Computed values

| compound | space group | system | functional | remark | result |
|---|---|---|---|---|---|
| MgO | Fm-3m | N on O's site next to N on O's site, charge +2, spin 1, about D2h symmetry, nucleus: N with 1 N at 1.30 Å and 4 Mg at 2.03 to 2.32 Å, part of the defect and with the most spin, mean of 2 alike | DD-PBE0 on HSE06 geometries | - | isotropic ¹⁴N hfcc 12.8 MHz; ¹⁴N anisotropic hyperfine constant b (A∥ = a + 2b) -11.8 MHz; ¹⁴N nuclear quadrupole coupling constant 1.78 MHz; net unpaired spin inside the atomic Voronoi polyhedron 0.857 electrons |
| Al(111) (clean surface) | - | ordered monolayer of the sulfonic acid C18H38O3S (R-SO3H → RSO3* + ½ H2, R = octadecyl) | BEEF-vdW on rev-vdW-DF2 geometries | this kind of calculation missed its lab check | surface coverage that minimizes the energy per molecule (out of 3.63, 4.15 and 4.84) 3.63 molecules/nm² |
| hydroxyl-covered monoclinic ZrO2(001) with a bridging OH density of 7.5 × 10¹⁴ cm⁻² | - | C atom (in C9H17N2Zr; bonded to 3 H and N; C-N 1.47 Å; one of 2 alike) of the adsorbed product of the step O-H* + ZrCp(NMe2)3 → O-Zr(C5H5)(NMe2)2* + HNMe2, adsorption density 0.93 nm⁻² | HSE06 ΔSCF on r2SCAN+rVV10 geometries | not checked against measurements; the product may have lower forms | C 1s XPS peak shift on the binding-energy scale, referenced to the C site bonded to 3 H and N in the gas-phase ZrCp(NMe2)3 precursor -0.37 eV |
| reaction HMe-amd* → Me-amd* + H* on Ni/Si-terminated NiSi(010) (axes b < a < c) | - | HMe-amd: N,N'-dimethylacetamidine, Me-amd: N,N'-dimethylacetamidinate | rev-vdW-DF2 | - | N-H bond length in the transition state (breaking bond) 1.35 Å; transition-state imaginary-mode wavenumber with immobile slab atoms, sign dropped 1101 cm⁻¹; net charge on the adsorbate at the saddle point (Bader partitioning) -0.61 e; ZPE correction to the forward barrier -0.18 eV |
| In-Ga-Zn oxide (amorphous, 1:1:2 metal atomic ratio) | - | In atom (with a share of the trapped electrons; neighbours O at 2.17, 2.20 and 2.36 Å; nearest metal Zn at 2.91 Å; 2.06 Å from the defect) at an O vacancy holding one H (charge -1; as H on metal; the missing O was bonded to 2 In and 2 Zn; nearest metals Zn at 1.7 Å, Zn at 2.0 Å, In at 2.1 Å, In at 2.1 Å and In at 3.1 Å) | r2SCAN | not checked against measurements; a learned potential made the glass; it may ionize in a larger cell; metals trap two of the electrons, and in HSE06 such forms are almost never as stable as charge +1; without the cell's charged background, about 0.2 eV higher per unit of positive charge; with the core hole its sign may differ | initial-state chemical shift of the In 1s binding energy from its mean in the defect-free film 0.25 eV; initial-state In 1s core-level binding energy shift relative to the same atom in the defect-free structure 0.14 eV |
| gas-phase dissociative ionization e⁻ + VH(vinyl)3 → V(vinyl)3 + H⁺ + 2 e⁻ | - | - | ωB97M-V//ωB97X-D3(BJ) | not checked against measurements; unsure, as CCSD(T) disagrees | thermochemical threshold E_th(0 K) 15.30 eV |
| reaction NiCp(NO)* → Ni(NO)* + (Cp)* on Si-terminated NiSi2(111) precovered with 5.2 CH3 per nm² | - | surface cell area 1.15 nm² | rev-vdW-DF2 | - | Ni-C bond length in the transition state (breaking bond) 2.38 Å; transition-state imaginary-mode wavenumber with immobile slab atoms, sign dropped 94 cm⁻¹; net charge on the adsorbate at the saddle point (Bader partitioning) -1.36 e; ZPE correction to the forward barrier -0.03 eV |
| AlH3(N(CH3)3) adsorbed on Mo(110) precovered with 10.7 O per nm² | - | 1.12 nm² cell | optB88-vdW//rev-vdW-DF2 | the same calculation in rev-vdW-DF2 missed its lab check on clean surfaces; the layer rearranges into a higher form than its reference, and a lower one may exist; an adsorbed state may be short-lived; it may split as it lands; the layer has a lower arrangement that the search missed | adsorption energy ΔE_ads (exothermic negative) -2.53 eV; change in adsorbate binding energy from the clean surface (positive = weakened, negative = strengthened) 0.89 eV |
| Ir(111), with a quarter layer of O in fcc hollows (2×2) | - | reacted NbCl5 (split into Cl4Nb (on Ir and O) and Cl (on Ir)), coverage 0.98 per nm² | r2SCAN on r2SCAN+rVV10 geometries | other products may be lower | work function of the adsorbate-covered surface 6.23 eV |
| free-standing (101) slab of polar orthorhombic (Pca21) Hf0.5Zr0.5O2 with 8 cation layers | - | spontaneous polarization along c, Hf and Zr on alternating atomic planes, 2:1 F-for-O exchange, 3 O replaced per 37 Å² of each surface | r2SCAN+rVV10 | not checked against measurements; includes the effect of the field from its faces' net charge; it may have no barrier to the lower form; only metastable | area-normalized excess energy ΔE/2A (average of both faces, relative to the crystal and free HF and H2O at 0 K) -0.847 J/m²; formation energy relative to bulk monoclinic P21/c and gas-phase HF and H2O at 0 K -204.4 meV per cation; energy relative to the most stable structure found for this film 39 meV per cation |
| AlAs8Ga7 | F-43m | Na_Ga defect, site 24g of an ordered alloy, 4 As neighbours, ⟨d⟩ = 2.46 Å | HSE06 | a lower state may be missing; a further charge may be stable | max. stable charge state q 0.00 e; lowest charge state that is stable -2 e |
| CF4 adsorbed on Ge(100)-(2×1), with one Cl on each dimer atom | - | coverage 0.78 per nm², intact | r2SCAN+rVV10 | not checked against measurements | adsorbate binding energy E_b (more negative = stronger binding) -0.15 eV |
| W on Ga's site with added H near the interface of amorphous SiO2 on β-Ga2O3(-201) | - | 2.6 Å deep, β-Ga2O3 side of interface 1 | r2SCAN | one site in one model; includes a wider rearrangement of the stack; its depth differs with its charge; not checked against measurements | binding energy (positive if bound) relative to interstitial H 5.2 Å into the β-Ga2O3 (Fermi level at the CBM of β-Ga2O3) 0.69 eV |
| the gas-phase ion-pair formation e⁻ + Pd(MeCp)(allyl) → Pd(allyl)⁺ + MeCp⁻ + e⁻ | - | - | ωB97M-V//ωB97X-D3(BJ) | not checked against measurements | thermochemical threshold E_th(0 K) 7.71 eV |
| AlAs4In3 | P-43m | vanadium replacing In, chemically ordered alloy | r2SCAN+rVV10 | - | d_NN(V–As) at q = +1 2.44 Å; displacement of V from the lattice site in charge state +1 0.01 Å; d_NN(V–As) at q = 0 2.48 Å; displacement of V from the lattice site in charge state 0 0.01 Å |
| surface decomposition of SiFI2* to SiI2* + F* on the Si termination of Mo5Si3(110) | - | - | r2SCAN+rVV10//rev-vdW-DF2 | not checked against measurements | reaction energy at infinite separation of the adsorbed species -0.14 eV |
| RuSi (ruthenium monosilicide) | Pm-3m | vacancy-mediated migration of Cr, substitutional on the Ru site, paired with V_Ru | optB86b-vdW on r2SCAN geometries | not checked against measurements; may not be converged with the cell's size | binding energy of the solute–vacancy pair (positive values mean binding) -0.17 eV |
| defect complex of an oxygen vacancy and an added sulfur atom near the a-HfO2/a-SiO2 heterointerface | - | 0.3 angstroms inside the HfO2 (amorphous) from interface 1 | TASK | one site in one model; the passivant doesn't stay bonded at the defect; includes a wider rearrangement of the stack; an unsure charge correction; the same calculation in HSE06 missed its lab check | E_t − E_v (+6/0), a-HfO2 1.03 eV |
| AlN(0001), with OH on three in four of the top Al atoms and H2O on the rest | - | band of the torsion of OH2 bonded to Al (mixed with the Al-O stretch of OH bonded to Al; one mode per cell), 1.0 nm² cell | PBEsol | not checked against measurements; the slab has an unscreened polarization field | surface-normal component of the infrared intensity per cell 5.0 km/mol |
| yttrium-doped InP (F-43m) with a dopant concentration of 6.1×10²⁰ atoms/cm³ (3.12% of the indium replaced) | - | regular array of uncharged dopant atoms, r2SCAN+rVV10-optimized cell of the undoped host, spin-orbit effects omitted | r2SCAN | not checked against measurements | ΔE_VBM (doped minus undoped, host cores aligned) -0.061 eV; fraction of spectral weight preserved at the valence band edge 97 %; VBM weight on Y 2.0 %; CBM energy of the doped crystal relative to the pristine CBM, after alignment at the host cores 0.054 eV; band-unfolding weight of the CBM state 95 %; projection of the CBM state onto Y 0.2 % |
| amorphous In-Ga oxide (In:Ga = 1:1) | - | O atom (neighbours Ga at 1.86 Å (which has 4 O), Ga at 1.93 Å (4 O), In at 2.15 Å (5 O); 2.95 Å from the defect) at an O vacancy with one H 3.2 Å away (charge 0; as H on metal; the missing O was bonded to 1 In and 2 Ga; the metals nearest to the vacant site are In at 1.6 Å, Ga at 2.0 Å, Ga at 2.7 Å, Ga at 3.5 Å and In at 3.7 Å) | r2SCAN | not checked against measurements; a learned potential made the glass; this form is never the stable one in HSE06 | ¹⁷O isotropic hyperfine coupling constant -44.7 MHz; principal ¹⁷O hyperfine coupling constant of smallest magnitude -33.3 MHz; principal ¹⁷O HFCC (middle in magnitude) -33.7 MHz; principal ¹⁷O HFCC (largest in magnitude) -67.1 MHz |
| amorphous In-Ga-Zn oxide (In:Ga:Zn = 2:3:1) | - | O atom (bonded to 3 Ga at 1.85 to 1.92 Å), defect-free, quenched sample 7 | LAK on r2SCAN geometries | such values missed their lab check; a learned potential made the glass | electric quadrupole coupling constant C_Q of the O-17 nucleus 5.80 MHz |
| NH2/OH/NH-terminated a-Si2N2O (1.7, 3.4 and 3.4 groups/nm², respectively) | - | etch step (*N)(*O)2Si(NH2) + H2O(g) → (*N)(*O)Si(NH2)(OH) + *OH (H2O breaking the Si-O back bond), Si site, starting coordination 2 O (1.63, 1.64 Å) + 2 N (1.71, 1.72 Å), rupture of the 1.63 Å bond, lateral cell area 1.18 nm² | transition-state theory on RPBE//r2SCAN+rVV10 | r2SCAN+rVV10 missed its lab check on barriers; a higher saddle may lie on the way; its edge-sharing tetrahedra may be unusually reactive; one patch of a glass that a learned potential made; one site of one small amorphous model; the surface is metastable, as it has a lower form | log10 of the reaction rate per free site in s⁻¹ from the gas phase at 1 Torr and 250 °C -11.4; log10 of the reaction rate per free site in s⁻¹ from the gas phase at 1 Torr and 600 °C -6.0; log10(k/s⁻¹) for barrier crossing from the adsorbed state at 25 °C -14.0; log10(k/s⁻¹) for barrier crossing from the adsorbed state at 250 °C -2.7 |
| antipolar orthorhombic (Pbca) HfO2 with Y on 6.25% of the cation sites and compensating vacancies on 1.56% of the O sites | - | clamped to the polar phase's (111) plane at +3% biaxial strain, in its own lowest orientation, one quasi-random Hf30Y2O63 cell | r2SCAN+rVV10 | not checked against measurements | energy referenced to the polar Pca21 film -4.8 meV per formula unit |
| monoclinic hafnium oxide | P2_1/c | Sn_Hf-Cu_i complex, in the q = +3 charge state | r2SCAN | such values missed their lab check | O 1s initial-state CLS (binding-energy scale, perfect-crystal reference) of one atom at a distance of 0.9 Å from the defect centre 2.02 eV; initial-state ΔE_B(O 1s), defective minus perfect crystal, for a single atom 2.1 Å from the defect centre (lower signed value of 2 site types there) 0.75 eV; initial-state O 1s core-level binding energy shift relative to the pristine crystal for an atom 2.1 Å from the defect center (higher value of 2 inequivalent site types at that distance) 2.04 eV; O 1s initial-state CLS (binding-energy scale, perfect-crystal reference) of one atom at a distance of 2.3 Å from the defect centre 0.91 eV; O 1s initial-state CLS (binding-energy scale, perfect-crystal reference) of one atom at a distance of 2.4 Å from the defect centre 0.80 eV; O 1s initial-state CLS (binding-energy scale, perfect-crystal reference) of one atom at a distance of 3.0 Å from the defect centre 2.03 eV |
| short-circuited Ir(111)/wurtzite Ga0.67Sc0.33N(0001)/Ir(111) capacitor | - | MFM stack with abrupt interfaces, single-domain FE of 8 cation layers, lower-fraction cation in ordered zigzag chains, FCC iridium strained to the FE lattice | PBEsol on r2SCAN+rVV10 geometries | not checked against measurements | out-of-plane E-field in the film (negative if depolarizing) 2.6 MV/cm |
| 2H-molybdenum diselenide | P6_3/mmc | Mn_i defect, under the most favourable growth conditions for the dopant, Δμ_Mn = -0.85 eV relative to the elemental phase | r2SCAN+rVV10 with HSE06 band edges | a lower state may be missing; not checked against measurements | defect formation energy of the +2 charge state for E_F at the valence band edge 0.59 eV; defect formation energy of the +1 charge state for E_F at the valence band edge 1.53 eV; defect formation energy of the 0 charge state for E_F at the valence band edge 2.77 eV; defect formation energy of the -1 charge state for E_F at the valence band edge 4.04 eV; defect formation energy with E_F halfway between the VBM and CBM 1.98 eV |
| near-interfacial oxygen vacancy in the Si2N2O/Si(001) system | - | 0.3 Å from interface 1 in a-Si2N2O, coordinated by 2 Si | HSE06 | one site in one model; a metastable level; includes a wider rearrangement of the stack; the carrier is trapped on other atoms nearby; this method missed its lab check | ΔQ (+1/0) 2.3 amu^½ Å |
| one Ga atom on free-standing monolayer 1H-MoSe2 with O in place of one Se of the upper face | - | - | HSE06+rVV10 on r2SCAN+rVV10 geometries | not checked against measurements | through-sheet diffusion barrier from above, starting at the landing site 3.38 eV; ΔE‡ for upward passage through the sheet, relative to the landing site on the lower face 2.84 eV |
| the gas-phase protolysis Rh(EtCp)(CO)2 + CH3SH → Rh(CH3S)(CO)2 + EtCpH | - | EtCpH: 1-ethylcyclopentadiene | ωB97M-V//ωB97X-D3(BJ) | - | quantum tunnelling correction factor at 100 °C from the Eckart model for the highest transition state 1; quantum tunnelling correction factor at 200 °C from the Eckart model for the highest transition state 1; quantum tunnelling correction factor at 300 °C from the Eckart model for the highest transition state 1; quantum tunnelling correction factor at 400 °C from the Eckart model for the highest transition state 1 |
| Si3H8* → SiH3SiHSiH3* + H* on Br-precovered, Si-terminated NbSi2(10-12) (6.5 Br/nm²) | - | surface cell area 1.53 nm² | harmonic transition-state theory on RPBE//rev-vdW-DF2 | the surface itself rearranges; an adsorbed state may be short-lived; the layer rearranges into a higher form than its reference, and a lower one may exist; the barrier may be far too high, as the top wasn't joined to the reactant; getting through the layer probably has a higher barrier; no saddle, as the path falls straight to the products; the reactant is unbound in this method, so this means little | log10(k_f/s⁻¹) at 200 °C -9.6; log10(k_f/s⁻¹) at 300 °C -6.1; log10(k_f/s⁻¹) at 400 °C -3.7 |
| amorphous Ga-Zn oxide (Ga:Zn = 1:2) | - | Zn atom (bonded to 4 O at 1.85 to 2.08 Å), defect-free, quenched sample 3 | r2SCAN with semicore states | such values missed their lab check; a learned potential made the glass; the sign means little, as η is near 1 | C_Q (e²qQ/h) of ⁶⁷Zn 27.5 MHz |